Calculated properties

Crystal & Case & Theory & Remark & Result \\
\hline
Cl interstitial defect in a low-density amorphous InGaZnO4 network (4.75 g cm⁻³) & form at this site for q = -1: chloride ion, bonds: Cl–Zn 2.36 Å and Cl–Zn 2.37 Å, E_C − E_F = 0 eV, reference: ½Cl2 & HSE06 (relaxed in HSE06) & a learned potential made the glass; not checked against measurements; one site in one model & E_f (q = -1) -1.59 eV \\
hydroxyl-covered (0001) face of alpha-Al2O3 with 15.3 bridged OH groups/nm² & band of the bend of OH bonded to two Al (the 3rd highest in wavenumber of 3 such; one mode per cell) at the reacting site before the step O-H* + SiMe2(NMe2)2 → O-SiMe2(NMe2)* + HNMe2, computational cell 1.4 nm² in area & r²SCAN+rVV10 & such values missed their lab check in r2SCAN+rVV10; less sure, as it couples to atoms that were held & harm. freq. 764 cm⁻¹; harmonic wavenumber after deuteration (H → D) 607 cm⁻¹ \\